Simulation summary

| Formula | Space group | System | Theory | Remark | Electron affinity [eV] |
|---|---|---|---|---|---|
| ZrSnTe4 | Cmc21 | sheet, 1 layer | MS-B86bl | - | 3.9 |
| trigonal Rb$_2$NaMnH$_6$(11-20) surface | No. 164 | 8.9 Å film | HSE06 | - | 1.7 |
| orthorhombic MgZnTe$_2$(010) surface | No. 33 | 17.7 Å film | HISS | - | 3.0 |
| tetragonal Al$_2$TeSe$_4$(100) surface | No. 87 | 11.2 Å film | HSEsol | - | 4.7 |
| tetragonal SrAl$_2$Te$_4$(100) surface | No. 97 | 16.4 Å film | PBEsol | - | 3.8 |
| monoclinic In$_2$TeSe | No. 8 | two-dimensional crystal, 1 layer | HISS | doubtful | 3.6 |
| orthorhombic InAlPAs(100) surface | No. 31 | 6.1 Å film | HSE06@PBE | - | 4.5 |
| CaAl$_2$Se$_4$ | - | (100)-cut slab, about 7 Å thick (on the ordered crystal's own axes), with S for the outermost Se | PBEsol | - | 3.2 |
| rhombohedral ZnAlAsS(11-20) surface | No. 160 | 5.9 Å film | r2SCAN | - | 4.3 |
| monoclinic CdHgTe$_2$ | No. 14 | two-dimensional crystal, 2 layers | LDA | - | 4.3 |
| L-Mg$_2$NF(110) surface | - | 4.4 Å film | HSE06 | - | 3.7 |
| Mg3Bi2 | - | (0001) film, about 14 Å thick, with As for the outermost Bi | BEEF-vdW | - | 5.1 |
| monoclinic LiBaGaP$_2$(100) surface | No. 12 | 5.4 Å film | LDA | - | 3.1 |
| monoclinic In$_2$Ga$_2$Se$_5$Te | No. 8 | two-dimensional crystal, 1 layer | HISS | doubtful | 5.0 |
| monoclinic CaLa$_2$HfO$_6$(010) surface | No. 14 | 11.9 Å film | PBEsol | - | 2.0 |
| tetragonal Cs$_2$TeCl$_4$I$_2$(101) surface | No. 139 | 6.3 Å film | HSE06 | - | 3.3 |